Relaxed structures from a DFT study of N on B's site next to a vacancy of B in BN (P63/mmc); at the measured lattice

They can include metastable forms, forms that only their symmetry keeps from distorting, and reference structures, such as a clean host or a free molecule. Many lattices were held, and may come from another functional. Learned potentials proposed many of the starting structures, and made any amorphous part.

A supercell with the defect (46 B and 49 N atoms, net moment 1 μB), relaxed in r2SCAN:
95
Lattice="7.512 0 6.661 -7.512 0 6.661 0 -8.6741 -6.661" pbc="T T T"
N -1.223 -7.952 -4.996
B 0.038 -7.216 -4.995
B -3.767 -7.945 -1.66
B -1.262 -7.945 -1.664
B 1.243 -7.945 -1.67
B 3.745 -7.945 -1.672
N -0.009 -7.222 -1.659
N 2.495 -7.223 -1.671
B -2.518 -5.774 -1.655
B -0.009 -5.775 -1.666
B 2.496 -5.775 -1.682
N -1.262 -5.054 -1.651
N 1.242 -5.054 -1.666
N -0.01 -2.885 -1.662
N -2.513 -7.222 -1.646
N -1.248 -7.951 1.665
N -6.2 -7.929 1.666
N -3.641 -7.895 1.665
N 1.261 -7.942 1.666
N 3.776 -7.948 1.665
N -2.425 -7.195 1.665
B 0.04 -7.209 1.665
B 2.531 -7.225 1.666
B 5.035 -7.229 1.665
B -4.954 -7.105 1.666
N -2.429 -5.959 1.664
N 0.044 -5.784 1.665
N 2.529 -5.778 1.665
N 5.023 -5.78 1.666
N -5.034 -5.732 1.666
B -1.207 -5.104 1.665
B 3.78 -5.057 1.666
B 1.299 -5.043 1.665
N -1.253 -3.666 1.665
N 1.274 -3.602 1.666
N 3.767 -3.606 1.666
N -3.788 -3.548 1.666
B -2.533 -2.937 1.666
B 0.003 -2.903 1.666
B 2.529 -2.867 1.666
N -2.487 -1.455 1.666
N 0.025 -1.449 1.666
N 2.548 -1.407 1.665
B -1.237 -0.729 1.666
B 1.28 -0.697 1.666
B -1.262 -7.945 4.994
B 1.243 -7.945 5
N -2.513 -7.222 4.976
N -0.009 -7.222 4.988
N 2.495 -7.222 5.001
B -2.518 -5.774 4.985
B -0.009 -5.775 4.996
B 2.496 -5.775 5.012
N -3.765 -5.054 4.999
N -1.262 -5.054 4.981
N 1.242 -5.054 4.996
N 3.747 -5.054 4.992
B -6.269 -3.608 4.989
B -3.767 -3.61 4.977
B -1.263 -3.607 4.986
B 1.243 -3.608 5.001
B 3.745 -3.61 5.014
B 6.249 -3.607 5.005
N -5.018 -2.885 4.993
N -2.513 -2.885 4.989
N -0.01 -2.885 4.991
N 2.494 -2.885 4.997
N 4.999 -2.885 5.002
B -5.018 -1.442 4.992
B -2.515 -1.442 4.989
B -0.009 -1.441 4.992
B 2.494 -1.442 4.998
B 4.997 -1.442 5.002
N -3.765 -0.717 5.001
N -1.261 -0.716 4.999
N 1.243 -0.717 4.994
N 3.747 -0.717 4.99
N 6.25 -0.716 4.991
N 0.003 -5.774 8.327
B -1.237 -5.059 8.327
B 1.27 -5.036 8.327
N -1.25 -3.607 8.328
N 1.231 -3.586 8.328
B -2.492 -2.901 8.327
B 0.002 -2.882 8.328
B 2.503 -2.892 8.328
N -2.486 -1.444 8.327
N 0.002 -1.422 8.328
N 2.506 -1.423 8.327
B -3.701 -0.706 8.326
B -1.247 -0.745 8.327
B 1.269 -0.715 8.327
B 3.774 -0.729 8.327
B -0.009 -1.441 11.658
N 1.243 -0.717 11.657

A supercell with the defect (46 B and 49 N atoms, net moment 1 μB), relaxed in HSE06:
95
Lattice="7.512 0 6.661 -7.512 0 6.661 0 -8.6741 -6.661" pbc="T T T"
N -1.224 -7.954 -4.995
B 0.038 -7.218 -4.995
B -3.768 -7.944 -1.661
B -1.262 -7.944 -1.666
B 1.243 -7.944 -1.671
B 3.744 -7.944 -1.671
N -0.009 -7.221 -1.66
N 2.495 -7.222 -1.672
B -2.518 -5.773 -1.656
B -0.009 -5.774 -1.667
B 2.496 -5.774 -1.683
N -1.262 -5.053 -1.651
N 1.242 -5.053 -1.667
N -0.01 -2.884 -1.661
N -2.513 -7.221 -1.648
N 3.775 -7.95 1.666
N -6.2 -7.929 1.665
N -3.634 -7.893 1.664
N -1.255 -7.949 1.665
N 1.259 -7.943 1.666
N -2.422 -7.203 1.664
B 0.038 -7.211 1.666
B 2.53 -7.226 1.666
B 5.034 -7.231 1.666
B -4.953 -7.103 1.666
N -2.421 -5.974 1.664
N 0.046 -5.786 1.665
N 2.53 -5.78 1.666
N 5.022 -5.782 1.666
N -5.032 -5.729 1.668
B -1.202 -5.108 1.664
B 3.78 -5.058 1.666
B -6.244 -5.039 1.667
B 1.301 -5.044 1.665
N -1.254 -3.67 1.664
N 1.274 -3.603 1.665
N 3.767 -3.607 1.665
N -3.792 -3.546 1.664
B -2.534 -2.937 1.665
B 0.002 -2.904 1.665
B 2.529 -2.867 1.665
N -2.488 -1.458 1.666
N 0.024 -1.45 1.665
N 2.548 -1.407 1.664
B -1.238 -0.73 1.666
B 1.279 -0.697 1.665
B -1.262 -7.944 4.996
B 1.243 -7.944 5.001
N -2.513 -7.221 4.978
N -0.009 -7.221 4.99
N 2.495 -7.222 5.001
B -2.518 -5.773 4.986
B -0.009 -5.774 4.997
B 2.496 -5.774 5.013
N -3.765 -5.053 4.998
N -1.262 -5.053 4.981
N 1.242 -5.053 4.996
N 3.747 -5.053 4.992
B -6.269 -3.607 4.989
B -3.767 -3.609 4.977
B -1.263 -3.606 4.986
B 1.243 -3.607 5.002
B 3.745 -3.609 5.014
B 6.249 -3.606 5.005
N -5.018 -2.884 4.993
N -2.513 -2.884 4.989
N -0.01 -2.884 4.991
N 2.494 -2.884 4.998
N 4.999 -2.884 5.002
B -5.019 -1.441 4.992
B -2.515 -1.441 4.989
B -0.009 -1.44 4.992
B 2.494 -1.441 4.998
B 4.997 -1.441 5.002
N -3.765 -0.716 5
N -1.262 -0.716 4.999
N 1.243 -0.716 4.994
N 3.747 -0.716 4.99
N 6.25 -0.715 4.992
N 0.002 -5.775 8.327
B -1.238 -5.06 8.327
N -1.252 -3.609 8.328
N 1.228 -3.587 8.329
B -2.493 -2.901 8.326
B 0 -2.882 8.329
B 2.497 -2.89 8.328
N -2.486 -1.445 8.326
N -0.001 -1.422 8.328
N 2.503 -1.423 8.329
B -3.701 -0.704 8.325
B -1.249 -0.745 8.327
B 1.267 -0.716 8.328
B 3.772 -0.73 8.328
B -0.01 -1.44 11.659
N 1.243 -0.716 11.657

A supercell with the defect (46 B and 49 N atoms, net moment 1 μB), relaxed in PBEsol:
95
Lattice="7.512 0 6.661 -7.512 0 6.661 0 -8.6741 -6.661" pbc="T T T"
N -1.218 -7.952 -4.996
B 0.043 -7.216 -4.996
B -3.769 -7.945 -1.661
B -1.263 -7.945 -1.667
B 1.242 -7.945 -1.671
B 3.743 -7.945 -1.67
N -0.011 -7.222 -1.661
N 2.494 -7.222 -1.672
B -2.518 -5.774 -1.656
B -0.01 -5.775 -1.668
B 2.494 -5.775 -1.682
N -1.263 -5.053 -1.652
N 1.241 -5.053 -1.668
N -0.011 -2.884 -1.661
N -2.514 -7.222 -1.648
N -6.193 -7.926 1.665
N -3.635 -7.894 1.664
N -1.253 -7.949 1.665
N 1.261 -7.943 1.665
N 3.778 -7.949 1.665
N -2.425 -7.196 1.664
B 0.037 -7.21 1.665
B 2.531 -7.226 1.665
B 5.038 -7.229 1.665
B -4.943 -7.109 1.665
N -2.433 -5.955 1.663
N 0.041 -5.784 1.665
N 2.53 -5.779 1.665
N 5.026 -5.78 1.665
N -5.023 -5.729 1.667
B -1.215 -5.105 1.665
B 3.782 -5.057 1.665
B -6.238 -5.032 1.668
B 1.298 -5.044 1.665
N -1.252 -3.665 1.665
N -3.788 -3.563 1.668
N 1.274 -3.602 1.665
N 3.768 -3.606 1.665
B -2.536 -2.939 1.666
B 0.002 -2.903 1.666
B 2.529 -2.867 1.665
N -2.486 -1.457 1.665
N 0.027 -1.448 1.666
N 2.549 -1.407 1.665
B -1.235 -0.729 1.665
B 1.282 -0.697 1.665
B -1.263 -7.945 4.996
B 1.242 -7.945 5.001
N -2.514 -7.222 4.978
N -0.01 -7.222 4.99
N 2.494 -7.222 5.002
B -2.519 -5.774 4.986
B -0.01 -5.775 4.997
B 2.494 -5.774 5.012
N -3.766 -5.053 4.998
N -1.263 -5.054 4.982
N 1.241 -5.053 4.998
N 3.746 -5.053 4.993
B -6.27 -3.608 4.989
B -3.768 -3.61 4.974
B -1.264 -3.607 4.985
B 1.242 -3.608 5.002
B 3.744 -3.61 5.017
B 6.248 -3.607 5.007
N -5.019 -2.885 4.991
N -2.514 -2.885 4.986
N -0.011 -2.885 4.99
N 2.493 -2.885 5
N 4.998 -2.885 5.005
B -5.02 -1.442 4.991
B -2.516 -1.441 4.987
B -0.011 -1.44 4.991
B 2.492 -1.442 5
B 4.996 -1.441 5.004
N -3.766 -0.716 4.999
N -1.263 -0.716 4.997
N 1.242 -0.716 4.994
N 3.746 -0.716 4.991
N 6.249 -0.716 4.994
N 0.01 -5.773 8.327
B -1.234 -5.058 8.327
N -1.248 -3.607 8.328
N 1.233 -3.584 8.329
B -2.491 -2.9 8.326
B 0.003 -2.88 8.329
B 2.509 -2.892 8.329
N -2.485 -1.445 8.326
N 0.003 -1.421 8.329
N 2.509 -1.424 8.328
B -3.7 -0.703 8.325
B -1.246 -0.742 8.327
B 1.271 -0.715 8.328
B 3.776 -0.729 8.327
B -0.011 -1.44 11.66
N 1.242 -0.716 11.657

A supercell with the defect (46 B and 49 N atoms, net moment 1 μB), relaxed in RPBE:
95
Lattice="7.512 0 6.661 -7.512 0 6.661 0 -8.6741 -6.661" pbc="T T T"
N -1.221 -7.952 -4.996
B 0.04 -7.216 -4.995
B -3.767 -7.945 -1.659
B -1.262 -7.945 -1.666
B 1.243 -7.945 -1.672
B 3.745 -7.945 -1.672
N -0.009 -7.222 -1.661
N 2.495 -7.222 -1.675
B -2.517 -5.774 -1.651
B -0.009 -5.775 -1.667
B 2.496 -5.775 -1.688
N 1.243 -5.053 -1.67
B -1.263 -3.607 -1.651
N -0.01 -2.884 -1.66
N -2.513 -7.222 -1.646
N -1.262 -5.053 -1.648
N -6.197 -7.927 1.666
N -3.644 -7.895 1.665
N -1.249 -7.949 1.665
N 1.262 -7.943 1.665
N 3.777 -7.949 1.665
N -2.429 -7.192 1.664
B 0.038 -7.209 1.665
B 2.531 -7.226 1.665
B 5.037 -7.229 1.665
B -4.949 -7.107 1.666
N -2.441 -5.946 1.663
N 0.041 -5.783 1.665
N 2.529 -5.779 1.665
N 5.025 -5.78 1.665
N -5.022 -5.727 1.667
B -1.214 -5.103 1.665
B 3.781 -5.057 1.665
B -6.239 -5.034 1.667
B 1.297 -5.043 1.665
N -1.254 -3.664 1.665
N -3.788 -3.568 1.669
N 1.273 -3.602 1.665
N 3.767 -3.606 1.665
B -2.538 -2.94 1.666
B 0.001 -2.902 1.666
B 2.528 -2.867 1.665
N -2.487 -1.458 1.666
N 0.026 -1.448 1.666
N 2.547 -1.407 1.665
B -1.237 -0.73 1.665
B 1.279 -0.696 1.666
B -1.262 -7.945 4.996
B 1.243 -7.945 5.002
N -2.513 -7.222 4.976
N -0.009 -7.222 4.99
N 2.495 -7.222 5.005
B -2.517 -5.774 4.98
B -0.009 -5.775 4.996
B 2.496 -5.774 5.018
N -3.765 -5.053 4.99
N -1.261 -5.054 4.977
N 1.242 -5.053 5
N 3.747 -5.053 5.001
B -6.269 -3.608 4.987
B -3.767 -3.61 4.969
B -1.263 -3.607 4.981
B 1.243 -3.608 5.004
B 3.745 -3.61 5.022
N -5.018 -2.885 4.989
N -2.513 -2.885 4.983
N -0.009 -2.885 4.99
N 2.494 -2.885 5.003
N 4.999 -2.885 5.009
B -5.018 -1.442 4.99
B -2.515 -1.441 4.985
B -0.009 -1.44 4.991
B 2.494 -1.441 5.001
B 4.997 -1.441 5.006
N -3.765 -0.716 4.999
N -1.261 -0.716 4.997
N 1.243 -0.716 4.994
N 3.747 -0.716 4.992
N 6.251 -0.716 4.994
N 0.008 -5.773 8.327
B -1.235 -5.058 8.327
N -1.249 -3.607 8.328
N 1.233 -3.585 8.329
B -2.491 -2.9 8.327
B 0.003 -2.881 8.329
B 2.51 -2.895 8.329
N -2.486 -1.444 8.326
N 0.003 -1.422 8.328
N 2.508 -1.425 8.327
B -3.703 -0.704 8.326
B -1.246 -0.742 8.327
B 1.271 -0.716 8.327
B 3.775 -0.73 8.327
B -0.009 -1.44 11.66
N 1.243 -0.716 11.658
